Computed values

| compound | theory | remark | κ_AF at room temperature [W/(m K)] | thermal diffusivity κ/(ρc) at room temperature [mm²/s] |
|---|---|---|---|---|
| amorphous Ta0.6Ti0.4O2.3 | r2SCAN+rVV10 | a learned potential made the glass; this method failed its lab check; its conductivities tend to be low | 0.829 | 0.347 |
| amorphous Ge8Se72Te20 | r2SCAN+rVV10 | a learned potential made the glass; this method failed its lab check; its conductivities tend to be low | 0.132 | 0.106 |